Computed values

Compound & Symmetry & Case & Theory & Remark & Ideal tensile strength change (σ_alloy − σ_host)/σ_host [%] \\
\hline
aluminium nitride & P63mc & ordered alloy formed by replacing 1 out of every 6 Al atoms with B, wurtzite, charge-neutral Al5BN6 supercell, space group P31m, uniaxial tension along [0001], other stress components relaxed & r2SCAN meta-GGA & not checked against measurements; earlier instabilities weren't tested & -34.2 \\